DFT results

Crystal & Space group & Functional & Result \\
\hline
Ba2SnGeO6 & P21 & r2SCAN & average distance from Ge to its 4 nearest neighbors 1.779 Å; average distance from Sn to its 4 nearest neighbors 1.998 Å \\
Sr2Ni2Ru2SiGe3 & C2 & r2SCAN & average distance from Ge to its 4 nearest neighbors 2.406 Å; average distance from Si to its 4 nearest neighbors 2.313 Å \\
Sn2Si3Ge3 & Pm & r2SCAN & average distance from Ge to its 4 nearest neighbors 2.495 Å; average distance from Si to its 4 nearest neighbors 2.514 Å \\
In4SiGe3O14 & P1 & HSE06 & average distance from Ge to its 4 nearest neighbors 1.739 Å \\
Sn4PbGeSi2 & Cm & r2SCAN & average distance from Ge to its 4 nearest neighbors 2.605 Å; average distance from Pb to its 4 nearest neighbors 2.764 Å \\
BaPdSi2Ge & Fmm2 & PBEsol & average distance from Ge to its 4 nearest neighbors 2.636 Å \\
SnPbGe3Si3 & Pm & PBEsol & average distance from Ge to its 4 nearest neighbors 2.500 Å \\
SnGeAs2 & Cm & r2SCAN+D3(BJ) & average distance from Ge to its 4 nearest neighbors 2.522 Å; average distance from Sn to its 4 nearest neighbors 2.635 Å \\
Ag2ZnGeS4 & Pc & HSE06 & average distance from Ge to its 4 nearest neighbors 2.229 Å \\
Cd2SiGePSbAs2 & P1 & r2SCAN & average distance from Ge to its 4 nearest neighbors 2.475 Å \\
SiGe2P3 & P-1 & r2SCAN+D3(BJ) & average distance from Ge to its 4 nearest neighbors 2.355 Å \\
Ga4Si3GeTe4 & Cm & r2SCAN+rVV10 & average distance from Ge to its 4 nearest neighbors 2.438 Å; average distance from Si to its 4 nearest neighbors 2.410 Å \\
In4Si3GeO14 & P1 & HSE06 & average distance from Ge to its 4 nearest neighbors 1.732 Å \\
Au4Sn3GeAs4 & P1 & r2SCAN & average distance from Ge to its 4 nearest neighbors 2.548 Å \\
SnGe4O9 & C2 & r2SCAN & average distance from Ge to its 4 nearest neighbors 1.783 Å \\
Cd2Al2SiGeN6 & P1 & HSE06 & average distance from Ge to its 4 nearest neighbors 1.856 Å \\